crystal & symmetry & theory & remark & result \\
\hline
Zn2SeTe & I-42m & PET-OMAD-S (machine-learned potential) & - & elastic modulus C44 34.30 GPa; highest Γ-point phonon frequency of the simulation cell 219.9 cm⁻¹; Poisson's ratio (Voigt–Reuss–Hill average) 0.300; longitudinal wave velocity of the polycrystalline aggregate 3.956 km s⁻¹; aggregate shear-wave velocity V_S 2.114 km s⁻¹; Debye temperature from elastic constants 240.2 K \\
intermetallic Ca2MgIn6 & P-3m1 & PET-OMat-S (machine-learned potential) & - & elastic modulus C44 10.96 GPa; Poisson's ratio (Voigt–Reuss–Hill average) 0.360; longitudinal wave velocity of the polycrystalline aggregate 3.091 km s⁻¹; aggregate shear-wave velocity V_S 1.447 km s⁻¹; Debye temperature from elastic constants 161.0 K \\
NbNiSi2 & P4/nmm & MACE-MPA-0 (machine-learned potential) & - & elastic modulus C44 122.6 GPa; Poisson's ratio (Voigt–Reuss–Hill average) 0.258; longitudinal wave velocity of the polycrystalline aggregate 7.107 km s⁻¹; aggregate shear-wave velocity V_S 4.061 km s⁻¹; Debye temperature from elastic constants 557.0 K \\
SrCu2SiS4 & I-42m & PET-OMat-S (machine-learned potential) & - & elastic modulus C44 27.25 GPa; Poisson's ratio (Voigt–Reuss–Hill average) 0.346; longitudinal wave velocity of the polycrystalline aggregate 4.638 km s⁻¹; aggregate shear-wave velocity V_S 2.248 km s⁻¹; Debye temperature from elastic constants 276.8 K \\
RhPCl2 & P3m1 & PET-OMat-S+D3(BJ) (machine-learned potential) & - & elastic modulus C44 2.89 GPa; Poisson's ratio (Voigt–Reuss–Hill average) 0.333 \\
cesium thallium manganese chloride (Cs2TlMnCl6) & Fm-3m & PBEsol & - & elastic modulus C44 6.74 GPa; largest local spin magnetic moment μ_spin 3.735 Bohr magnetons; Poisson's ratio (Voigt–Reuss–Hill average) 0.331; longitudinal wave velocity of the polycrystalline aggregate 2.963 km s⁻¹; aggregate shear-wave velocity V_S 1.489 km s⁻¹; Debye temperature from elastic constants 161.0 K \\
manganese platinum silicide (MnPt7Si2) & I4/mmm & PET-OMat-S (machine-learned potential) & not the ground state & elastic modulus C44 72.04 GPa; Poisson's ratio (Voigt–Reuss–Hill average) 0.334; longitudinal wave velocity of the polycrystalline aggregate 4.344 km s⁻¹; aggregate shear-wave velocity V_S 2.169 km s⁻¹; Debye temperature from elastic constants 290.3 K \\
francium sodium thallium fluoride (Fr2NaTlF6) & Fm-3m & PBEsol & - & elastic modulus C44 18.99 GPa; Poisson's ratio (Voigt–Reuss–Hill average) 0.283 \\
KInSbH & R3m & PET-OMat-S+D3(BJ) (machine-learned potential) & - & elastic modulus C44 7.74 GPa; Poisson's ratio (Voigt–Reuss–Hill average) 0.278; longitudinal wave velocity of the polycrystalline aggregate 3.081 km s⁻¹; aggregate shear-wave velocity V_S 1.709 km s⁻¹; Debye temperature from elastic constants 185.7 K \\
titanium molybdenum aluminum carbide (TiMoAlC) & P63mc & PET-OMAD-S (machine-learned potential) & - & elastic modulus C44 130.5 GPa; Poisson's ratio (Voigt–Reuss–Hill average) 0.216; longitudinal wave velocity of the polycrystalline aggregate 7.320 km s⁻¹; aggregate shear-wave velocity V_S 4.404 km s⁻¹; Debye temperature from elastic constants 614.4 K \\
CsNaPo & P4/nmm & PET-MAD-S 1.6 (machine-learned potential) & - & elastic modulus C44 6.07 GPa; Poisson's ratio (Voigt–Reuss–Hill average) 0.279; longitudinal wave velocity of the polycrystalline aggregate 2.157 km s⁻¹; aggregate shear-wave velocity V_S 1.195 km s⁻¹; Debye temperature from elastic constants 113.5 K \\
Cs2AgF5 & P4/mmm & PBEsol & - & elastic modulus C44 8.01 GPa; Poisson's ratio (Voigt–Reuss–Hill average) 0.313 \\
intermetallic Zr4Ta4Rh & I4/mmm & PET-OMat-S (machine-learned potential) & - & elastic modulus C44 21.20 GPa; highest Γ-point phonon frequency of the simulation cell 177.3 cm⁻¹; excess enthalpy over a mechanical mixture of I4/mmm Zr8Rh and I4/mmm Ta8Rh 161.6 meV per atom; Poisson's ratio (Voigt–Reuss–Hill average) 0.433; longitudinal wave velocity of the polycrystalline aggregate 3.752 km s⁻¹; aggregate shear-wave velocity V_S 1.292 km s⁻¹ \\
intermetallic Co4AgAl5 & P4/mmm & PET-OMat-S (machine-learned potential) & - & elastic modulus C44 87.78 GPa; Poisson's ratio (Voigt–Reuss–Hill average) 0.272; longitudinal wave velocity of the polycrystalline aggregate 6.250 km s⁻¹; aggregate shear-wave velocity V_S 3.496 km s⁻¹; Debye temperature from elastic constants 498.0 K \\
CdSbO3 & R3 & SevenNet-l3i5 (machine-learned potential) & - & elastic modulus C44 27.45 GPa; highest Γ-point phonon frequency of the simulation cell 624.6 cm⁻¹; Poisson's ratio (Voigt–Reuss–Hill average) 0.366 \\
intermetallic Au3Zn & R-3m & PET-MAD-S 1.6 (machine-learned potential) & - & elastic modulus C44 24.65 GPa; Poisson's ratio (Voigt–Reuss–Hill average) 0.414 \\